DFT (r2SCAN) predicts that Zr3Ni2PtAl3 (P-62m) has a net magnetic moment μ of 0.00 μ_B/atom.